Computed values

r²SCAN predicts that Pb4MgS5 (R-3m) has a high-frequency dielectric constant of 11.29.

r²SCAN+rVV10 gives TiNiBa2O5 (P4/mmm) a density of 6.37 g/cc, an energy above the convex hull of competing phases of 46 meV atom⁻¹ and an E_coh of 6.00 eV atom⁻¹.

HSE06 gives BeCN2 (Pna21) a mean atomic volume of 6.1 Å^3/atom.

r²SCAN predicts that the (11-22) facet of Ga3Ta5C (P63/mcm) has a specific surface energy of 2.47 J/m2.

Boltzmann equation in r²SCAN gives ScBiTeO6 (P212121) (temperature: 300) a directionally averaged lattice thermal conductivity κL at 300 K from the r2SCAN phonon BTE of 2.45 W/m-K, a lattice contribution to the thermal conductivity along the least conducting axis at 300 K, calculated by solving the BTE with the r²SCAN functional of 2.29 W/m-K, a highest-to-lowest directional ratio of lattice thermal conductivity κl at 300 K obtained by solving the BTE with r2SCAN force constants of 1.19, a mean relative phonon linewidth at 300 K (BTE, r2SCAN) of 1.98 % and a r2SCAN BTE coherent share of κ_lat at 300 K of 18.18 %.

r²SCAN predicts that AlGaSe3 (Cc) has an electronic dielectric permittivity εel (r2SCAN meta-GGA) of 6.18.

r²SCAN, from the Fermi surface predicts that InS2 (R3m) has an average Drude plasma frequency calculated with r2SCAN of 3.86 eV.

r²SCAN+U gives NaCu3O2 (Ibam) a magnetization M of 0.00 μB per atom.